Calculated properties

We ran LAK on r2SCAN geometries on an O atom (bonded to 2 In and 1 Ga at 1.87 to 2.16 Å) in amorphous oxide with a metal composition of In:Ga:Zn = 1:4:1 (pristine structure from quench run 6) (remark: such values missed their lab check; a learned potential made the glass) and found that its nuclear quadrupole coupling constant C_Q of ¹⁷O is 5.01 MHz. We ran LAK on r2SCAN geometries on an O atom (bonded to 1 In and 3 Zn; 2.73 Å from the defect) at interstitial H (charge +1; as a hydroxyl; nearest metals Zn at 2.4 Å, Zn at 2.4 Å, Zn at 2.6 Å, In at 2.6 Å and In at 2.9 Å) in In-Zn-O in the amorphous phase (In:Zn at. ratio 1:3) (remark: such values missed their lab check; a learned potential made the glass) and found that its nuclear quadrupole coupling constant C_Q of ¹⁷O is 1.11 MHz. When a F–Se defect pair (F(i)–Se(Si)) in diamond cubic elemental silicon in Fd-3m (most stable geometry for each charge state) is calculated with DFT (r2SCAN), the relaxation volume ΔV_rel of the 0 charge state is 15.0 Å^3, the minimum dE_f/dε over defect orientations for biaxial tensile strain in the (001) plane, charge state 0 is -121 meV/%, the maximum dE_f/dε over defect orientations for biaxial tensile strain in the (001) plane, charge state 0 is -102 meV/%, the strain derivative of the defect formation energy for uniaxial stress along [110] (tensile strain positive), charge state 0, minimum over defect orientations is -117 meV/% and the strain derivative of the defect formation energy for uniaxial stress along [110] (tensile strain positive), charge state 0, maximum over defect orientations is 4 meV/%. We ran RPBE//r2SCAN+rVV10 on the reaction HBr(g) → HBr(surface, split or whole) on initially clean rutile SnO2(110) with 1.6 adsorbed HBr molecules per nm² (1.29 nm² slab cell) (remark: not checked against measurements; sensitive to the slab's thickness) and found that its cumulative average reaction energy up to this coverage, starting from zero is -1.66 eV and its mean ΔE_rxn from 0.8 nm⁻² up to this coverage is -1.68 eV. We ran DFT (PBEsol) on the band of the skeletal bend at C bonded to three C and Ru (the lower in wavenumber of 2 such; one mode per cell) at the reacting site after the step Ru(dmbd)(CO)3 → Ru(dmbd)(CO)2* + CO (dmbd = 2,3-dimethylbutadiene) on hydroxylated α-Al2O3(0001) surface with 15.3 bridging OH groups per nm² (1.4 nm² per periodic cell) (remark: such values missed their lab check in r2SCAN+rVV10; the product may have lower forms) and found that its harmonic frequency ω is 440 cm-1. When the reaction SiIN(C(CH3)(NCH3))(CH3)* → SiN(C(CH3)(NCH3))(CH3)* + I* on Sc/Si-terminated ScSi(010) (axes c < a < b) is calculated with RPBE//rev-vdW-DF2 (remark: the top lies below the separated reactants or products), the ETS − EIS, with the adsorbed reactant as initial state is -0.01 eV. We ran DFT (PBEsol) on the band of the Ga-N stretch of N bonded to two C and Ga (mixed with the antisymmetric Ga-N stretch of N bonded to three Ga and Si; one mode per cell) at the reacting site after the step SiMe3(NMe2) → SiMe3* + NMe2* on bare GaN(10-10) surface with no adsorbates (1.0 nm² per periodic cell) (remark: the product may have lower forms) and found that its harmonic frequency ω is 534 cm-1. When 2-atom Nb cluster supported on α-cristobalite SiO2(101) with a single-silanol density of 4.9 nm⁻² (most stable cluster geometry obtained, surface reaction not included) is calculated with HSE06+D3(BJ)//r2SCAN+rVV10 (remark: the same calculation in r2SCAN+rVV10 missed its lab check; rests on an intact structure that is metastable against reacting with the surface), the average adatom–adatom binding energy per atom of the cluster, isolated-adatom reference (positive = attractive) is 1.49 eV, the adatom detachment energy (one atom, final state an isolated adatom) is 2.98 eV and the E_bind per atom, free-atom reference (positive = stable) is 2.55 eV.